DFT results

1. LT-TiPtGe, -0.8% biaxial strain parallel to (001): PBEsol on HSE06 bands+SOC direction-averaged hole drift mobility at 300 K 76.95 cm² V⁻¹ s⁻¹, μp (∥ strained plane, avg., 300 K) 79.27 cm² V⁻¹ s⁻¹, mobility of holes along the normal to the strained plane at T = 300 K 72.31 cm² V⁻¹ s⁻¹
2. wurtzite BeSe: PBEsol on HSE06 bands+SOC direction-averaged hole drift mobility at 300 K 361.2 cm² V⁻¹ s⁻¹, μh in the basal plane at 300 K 447.4 cm² V⁻¹ s⁻¹, c-axis hole mobility at 300 K 188.9 cm² V⁻¹ s⁻¹